Simulation summary

cubic diamond (C), Mn on C's site, charge +1, 2 unpaired electrons, no free-carrier scattering, 1e20 defects/cm³
functional: r2SCAN + T-matrix and Boltzmann transport
remark: this method missed its lab check on dopants that give free carriers; leaves out scattering by the defect's spin or reorientation
mean phonon-defect scattering rate at 4 THz (mass perturbation only): 0.68 ns⁻¹
mean phonon-defect scattering rate at 6 THz (mass perturbation only): 5.0 ns⁻¹
mean phonon-defect scattering rate at 8 THz (mass perturbation only): 31 ns⁻¹
mean phonon-defect scattering rate at 12 THz (mass perturbation only): 370 ns⁻¹
mean phonon-defect scattering rate at 16 THz (mass perturbation only): 92 ns⁻¹
mean phonon-defect scattering rate at 24 THz (mass perturbation only): 74 ns⁻¹

3C-SiC in F-43m, Ir on Si's site, charge +1, no free-carrier scattering, 1e20 defects/cm³
functional: HSE06 (partly with r2SCAN force constants) + T-matrix and Boltzmann transport
remark: the same calculation in r2SCAN missed its lab check on dopants that give free carriers; from a small supercell, whose images affect the defect strongly
mean phonon-defect scattering rate at 2 THz (mass perturbation only): 3.7 ns⁻¹
mean phonon-defect scattering rate at 3 THz (mass perturbation only): 48 ns⁻¹
mean phonon-defect scattering rate at 4 THz (mass perturbation only): 720 ns⁻¹
mean phonon-defect scattering rate at 6 THz (mass perturbation only): 130 ns⁻¹
mean phonon-defect scattering rate at 8 THz (mass perturbation only): 66 ns⁻¹
mean phonon-defect scattering rate at 12 THz (mass perturbation only): 64 ns⁻¹

wurtzite AlN in P63mc, Er on Al's site, neutral, 1e20 defects/cm³
functional: PBEsol (partly with r2SCAN force constants) + T-matrix and Boltzmann transport
remark: the same calculation in r2SCAN missed its lab check
mean phonon-defect scattering rate at 2 THz (mass perturbation only): 6.7 ns⁻¹
mean phonon-defect scattering rate at 3 THz (mass perturbation only): 110 ns⁻¹
mean phonon-defect scattering rate at 4 THz (mass perturbation only): 470 ns⁻¹
mean phonon-defect scattering rate at 6 THz (mass perturbation only): 77 ns⁻¹
mean phonon-defect scattering rate at 8 THz (mass perturbation only): 65 ns⁻¹
mean phonon-defect scattering rate at 12 THz (mass perturbation only): 71 ns⁻¹